Simulation summary

At the PBEsol+D3(BJ) level, ZnSiPSb in Cc (-0.75% (001) biaxial strain) shows a volume of 21.8 Å³ per atom.
At the MACE-MPA-0 (machine-learned potential) level, AgAl$_{5}$ in C2/m shows a volume of 16.6 Å³ per atom.
According to LDA, PtSSe in P3m1 (at 6 GPa) has a volume of 16.6 Å³ per atom.
According to PET-MAD-S 1.6 (machine-learned potential), ordered In$_{0.75}$Ga$_{0.25}$P$_{0.75}$As$_{0.25}$ in Cm (+1.2% (001) biaxial strain) has a volume of 25.3 Å³ per atom.
At the r²SCAN level, MgCdZnO3 in P3m1 shows a volume of 13.3 Å³ per atom.
According to MACE-MPA-0 (machine-learned potential), La2Hf2O7 in C2/m has a volume of 18.4 Å³ per atom.
According to HSE06, ZrSiNbN$_{3}$ in P3m1 has a volume of 9.9 Å³ per atom.
At the GGA-PBEsol level, Ge$_{3}$N$_{4}$ in P31c (under uniaxial strain of +2.4% in the [11$\bar{2}$0] direction) shows a volume of 12.6 Å³ per atom.